DFT results

Crystal  Case  Theory  Remark  EA [eV]
InSbTe3  sheet  PBE+D3(BJ)  doubtful  4.90